First-principles data

formula	symmetry	method	result
K₄Zn₂GeSi	Amm2, no. 38	r2SCAN	magnitude of the Ge quadrupole coupling constant 6.40 MHz; highest Ge NQR frequency 1.07 MHz; main component Vzz of the EFG tensor at Si 0.47 ×10²¹ V/m²; EFG asymmetry (Si) 0.90
KEu(SO4)F	P-1	r2SCAN	magnitude of the Eu quadrupole coupling constant 227 MHz; highest Eu NQR frequency 64.5 MHz; main component Vzz of the EFG tensor at S 0.72 ×10²¹ V/m²; EFG asymmetry (S) 0.82; magnitude of the S quadrupole coupling constant 1.20 MHz; highest S NQR frequency 0.664 MHz
MnTa₂(P₂O₇)₃	P2₁/c, no. 14	r2SCAN+U	magnitude of the Ta quadrupole coupling constant 362 MHz; highest Ta NQR frequency 71.4 MHz
RbLiNp₂Te₄	Cmcm, no. 63	r2SCAN+rVV10	magnitude of the Li quadrupole coupling constant 0.048 MHz; highest Li NQR frequency 0.025 MHz
Ba₁₀Sr₆Ca	P-31m, no. 162	r2SCAN	magnitude of the Ca quadrupole coupling constant 1.19 MHz; highest Ca NQR frequency 0.228 MHz
Li₂(OH)I	Pnma, no. 62	r2SCAN	magnitude of the O quadrupole coupling constant 7.73 MHz; highest O NQR frequency 2.32 MHz; main component Vzz of the EFG tensor at H 4.27 ×10²¹ V/m²; EFG asymmetry (H) 0.00; magnitude of the H quadrupole coupling constant 0.295 MHz; highest H NQR frequency 0.221 MHz
L-Mg₂NF	-	r2SCAN	magnitude of the N quadrupole coupling constant 0.011 MHz; highest N NQR frequency 0.009 MHz; main component Vzz of the EFG tensor at F -1.52 ×10²¹ V/m²; EFG asymmetry (F) 0.00
LaNiZr₂N₄	Cmcm, no. 63	r2SCAN	magnitude of the Ni quadrupole coupling constant 14.7 MHz; highest Ni NQR frequency 7.77 MHz; main component Vzz of the EFG tensor at Zr 2.80 ×10²¹ V/m²; EFG asymmetry (Zr) 0.86; magnitude of the Zr quadrupole coupling constant 11.9 MHz; highest Zr NQR frequency 3.23 MHz
HfTa₃Co₂	Fmm2, no. 42	r2SCAN	magnitude of the Co quadrupole coupling constant 11.3 MHz; highest Co NQR frequency 2.35 MHz
La₄Zn₂InAl	R-3m, no. 166	r2SCAN	magnitude of the In quadrupole coupling constant 15.6 MHz; highest In NQR frequency 2.60 MHz; main component Vzz of the EFG tensor at Al -0.11 ×10²¹ V/m²; EFG asymmetry (Al) 0.00; magnitude of the Al quadrupole coupling constant 0.374 MHz; highest Al NQR frequency 0.112 MHz
BiPtInO6	P42nm	r2SCAN	magnitude of the In quadrupole coupling constant 119 MHz; highest In NQR frequency 18.9 MHz
La2NiAlO6	C2/m	r2SCAN+U	magnitude of the Ni quadrupole coupling constant 22.0 MHz; highest Ni NQR frequency 11.0 MHz; main component Vzz of the EFG tensor at Al -2.00 ×10²¹ V/m²; EFG asymmetry (Al) 0.10; magnitude of the Al quadrupole coupling constant 7.07 MHz; highest Al NQR frequency 2.12 MHz
Ba2Pd4AlSn	P-3m1	r2SCAN	magnitude of the Al quadrupole coupling constant 12.3 MHz; highest Al NQR frequency 3.68 MHz; main component Vzz of the EFG tensor at Sn 15.5 ×10²¹ V/m²; EFG asymmetry (Sn) 0.00
MgRuB₂	Pnma, no. 62	r2SCAN	magnitude of the Ru quadrupole coupling constant 70.5 MHz; highest Ru NQR frequency 21.0 MHz; main component Vzz of the EFG tensor at B -0.82 ×10²¹ V/m²; EFG asymmetry (B) 0.47; magnitude of the B quadrupole coupling constant 0.802 MHz; highest B NQR frequency 0.416 MHz
FeRh₂Zn	P4/mmm, no. 123	r2SCAN	magnitude of the Zn quadrupole coupling constant 1.03 MHz; highest Zn NQR frequency 0.309 MHz
Y₆As₂P₃S	C2/m, no. 12	r2SCAN	magnitude of the S quadrupole coupling constant 1.32 MHz; highest S NQR frequency 0.700 MHz